Al2NP (P3m1), (11-20) facet, slab thickness = 5.2 Å by HSE06 -> IP 5.89 eV
SnGeO4 (Cmmm), In dopant on a Ge site (In_Ge), 1 out of 4 by PBE -> substitution energy 1.82 eV
GaAlO3, Zn dopant on a Ga site (Zn_Ga) in a sheet, 1 out of 7 by PBEsol (remark: doubtful) -> work function 8.36 eV
TaWN2 (P3m1) by PBEsol -> lattice parameter a 3.029 Å, unit-cell edge length c 6.169 Å, calculated density 13.30 g/cm³, nearest-neighbor distance averaged over all atoms 1.965 Å, closest atom–atom distance 1.950 Å